DFT results

* trigonal In₂S₃ [No. 164], +1% biaxial strain parallel to (0001): PBE+D3(BJ) relative change in the (0001) interplanar spacing -0.825 %
* SnSSe [No. 156], -0.8% biaxial strain parallel to (0001): PBE+D3(BJ) relative change in the (0001) interplanar spacing 0.634 %
* Mo2Se3Te [P3m1], +0.8% biaxial strain in the (0001) plane: rev-vdW-DF2 relative change in the (0001) interplanar spacing -0.408 %
* Hf2ZrTiSe8 [P-3m1], +1.2% biaxial strain in the (0001) plane: r2SCAN+D3(BJ) relative change in the (0001) interplanar spacing -0.583 %
* rhombohedral Sb [R-3m], +1% biaxial strain in the (0001) plane: DFT (PBEsol) relative change in the (0001) interplanar spacing -1.065 %
* La₂O₂Se [No. 164], -2% biaxial strain parallel to (0001): DFT (PBE) relative change in the (0001) interplanar spacing 1.644 %
* SnPt2S6 [P-31m], -1% biaxial strain in the (0001) plane: PBE+D3(BJ) relative change in the (0001) interplanar spacing 1.424 %
* ordered AlP₀.₅Sb₀.₅ [No. 160], +2% biaxial strain parallel to (0001): DFT (PBEsol) relative change in the (0001) interplanar spacing -1.057 %
* ordered In₀.₇₅Ga₀.₂₅P [No. 160], -1.6% biaxial strain parallel to (0001): DFT (PBEsol) relative change in the (0001) interplanar spacing 0.928 %
* TeSe [No. 154], +0.8% biaxial strain parallel to (0001): PBE+D3(BJ) relative change in the (0001) interplanar spacing -0.536 %
* HfZr4CN4 [R3m], +1.5% biaxial strain in the (0001) plane: DFT (PBE) relative change in the (0001) interplanar spacing -1.083 %
* WSTe [No. 164], -2.25% biaxial strain parallel to (0001): PBE+D3(BJ) relative change in the (0001) interplanar spacing 0.899 %